First-principles data

TASK predicts that In-on-Hf substitutional defect near the amorphous HfO2/amorphous In3GaZn2O8 heterointerface (5.6 Å from interface 2 in a-HfO2, coordinated by 6 O) (remark: one site in one model; a metastable level in HSE06; involves a charge at which the stack's own anions bond to each other; the same calculation in HSE06 missed its lab check) has a trap energy E_T − E_V for the +1/0 transition, with respect to the a-In3GaZn2O8 valence band of 0.42 eV.
r²SCAN gives interstitial O near the interface of amorphous Al2O3 on amorphous In3GaZn2O8 (3.4 Å into the amorphous In3GaZn2O8 from interface 2, bonded to 1 In + 1 O + 1 Zn at charge 0, bonded to 1 In + 2 Zn at charge -2) (remark: one site in one model; the glass itself may hold the carrier; the defect moves or rebonds away from this site; not converged with the cell's size; its depth differs with its charge; the same calculation in HSE06 missed its lab check) a trap energy E_T − E_V for the 0/-2 transition, with respect to the a-In3GaZn2O8 valence band of 0.50 eV.